PET-OMat-S (machine-learned potential) predicts that the Zr-Ni-Ga compound ZrNiGa (P63/mmc, no. 194) has a lowest optical phonon at the zone centre (negative if imaginary) of -63.21 cm⁻¹.
WC predicts that BaMgAg (P4/nmm) has a lowest optical phonon at the zone centre (negative if imaginary) of 57.23 cm⁻¹.
SevenNet-l3i5 (machine-learned potential) gives Ni3Pt9Al4 (Amm2) a lowest optical phonon at the zone centre (negative if imaginary) of 58.60 cm⁻¹.
PBEsol gives K2CdH4 (I4/mmm) a lowest optical phonon at the zone centre (negative if imaginary) of 107.7 cm⁻¹, a mean electronic relative permittivity of 4.638, a long-wavelength refractive index (mean over directions) of 2.154 and a birefringence (extraordinary less ordinary index) of -0.192.